{"compound": "the reaction CH3* → CH2* + H* on Mo(110) precovered with 5.3 CH3 per nm²", "system": "1.12 nm² cell", "method": "harmonic transition-state theory on r2SCAN+rVV10//rev-vdW-DF2", "remark": "the same calculation in rev-vdW-DF2 missed its lab check on clean surfaces' barriers; the layer rearranges into a higher form than its reference, and a lower one may exist", "log10 of the backward rate constant in s⁻¹ (300 °C, per site at unit coverages)": 2.9}
{"compound": "the reaction Ru(C2H4)Cp(CO)2* → RuCp(CO)2* + C2H4* on Ru(10-11)", "method": "harmonic transition-state theory on rev-vdW-DF2", "remark": "this method missed its lab check on barriers; DFT didn't follow the whole path", "log10 of the backward rate constant in s⁻¹ (300 °C, per site at unit coverages)": 7.9}